Simulation summary

Calculations on TeSe5 (space group C2, no. 5) ((001)-plane biaxial strain: -1.2%) with PBE+D3(BJ) yield a unit cell dimension a of 13.97 Å, a lattice constant b of 8.081 Å, a unit-cell parameter c of 5.318 Å, a crystal density of 5.778 g/cm^3, a mean distance to the closest neighbouring atom of 2.496 Å and a d_min(Te–first shell) of 2.625 Å.